| Crystal | Functional | Result |
|---|---|---|
| Se for Si in plane 4 (site 4, with 4 Si as neighbours) at a contact of amorphous Ti0.50Si0.50 on Si, sample 14 | PET-MAD (a learned potential, unrelaxed) | segregation energy ΔE_seg vs. bulk -0.129 eV |
| Si0.5Ge0.5 contacted by an amorphous Ti0.33(Si,Ge)0.67 film incorporating sulfur on silicon site 7 (adjacent to 4 Ti, 2 Ge and 2 Si, sample 4) | PET-MAD (a learned potential, unrelaxed) | segregation energy ΔE_seg vs. bulk -1.88 eV |
| Al replacing Ge at site 6 of an amorphous Ti0.33(Si,Ge)0.67 film in contact with Si0.5Ge0.5 (sample 3, coordination: 3 Ti, 1 Ge, 2 Si) | PET-MAD (a learned potential, unrelaxed) | segregation energy ΔE_seg vs. bulk -0.13 eV |
| substitutional phosphorus impurity at the amorphous-Ti0.50Si0.50-on-Si contact (sample 7, atomic plane 2, Si site 2, first shell of 1 Ti and 4 Si) | PET-MAD (a learned potential, unrelaxed) | segregation energy ΔE_seg vs. bulk -0.212 eV |
| Sb-doped a-Ti0.50Si0.50/Si contact (sample 10, dopant on Si site 2 in plane 2, with 4 Si neighbors) | r²SCAN (VASP, relaxed, force limit: 0.01, spin orbit: False) | segregation energy ΔE_seg vs. bulk -0.626 eV; electron Schottky barrier shift Δφ_Bn -0.244 eV; dopant-induced volume change ΔV 7.74 Å³ |
| B for Si in plane 4 (site 1, with 4 Si as neighbours) at a contact of amorphous Ti0.50Si0.50 on Si, sample 14 | PET-MAD (a learned potential, unrelaxed) | segregation energy ΔE_seg vs. bulk -0.104 eV |
| Sn substituting for Si on the film side of the interface between Si and amorphous Ti0.62Si0.38 (sample 3, site 10, coordinated by 8 Ti and 1 Si) | PET-MAD (a learned potential, unrelaxed) | segregation energy ΔE_seg vs. bulk -0.351 eV |
| B substituting for Ge in the amorphous Ti0.50(Si,Ge)0.50 contact film on Si0.5Ge0.5 (site 5 with 2 Ti, 2 Ge and 2 Si neighbors, wide sample 9) | HSE06 + spin-orbit coupling | segregation energy ΔE_seg vs. bulk -0.154 eV; electron Schottky barrier shift Δφ_Bn -0.0144 eV |
| Ga substituting for Si in the film (site 1, 2 Ge and 2 Si neighbors) of the amorphous Ti0.50(Si,Ge)0.50/Si0.5Ge0.5 contact (sample 11) | PET-MAD (a learned potential, unrelaxed) | segregation energy ΔE_seg vs. bulk -0.076 eV |
| Sb for Ge in the film (site 3, with 2 Ti and 3 Ge as neighbours) at a contact of amorphous Ti0.33(Si,Ge)0.67 on Si0.5Ge0.5, sample 1 | r²SCAN (VASP, relaxed) | segregation energy ΔE_seg vs. bulk -0.999 eV; electron Schottky barrier shift Δφ_Bn -0.155 eV; dopant-induced volume change ΔV 7.57 Å³ |
| indium dopant replacing silicon at site 1 of atomic plane 1 (coordinated by 4 Si) at the interface between silicon and amorphous Ti0.50Si0.50, wide sample 5 | PET-MAD (a learned potential, unrelaxed) | segregation energy ΔE_seg vs. bulk -0.232 eV |
| arsenic dopant replacing silicon at site 1 of atomic plane 4 (coordinated by 4 Si) at the interface between silicon and amorphous Ti0.50Si0.50, wide sample 6 | r²SCAN (VASP, relaxed) | segregation energy ΔE_seg vs. bulk -0.404 eV; electron Schottky barrier shift Δφ_Bn -0.409 eV; dopant-induced volume change ΔV 1.06 Å³ |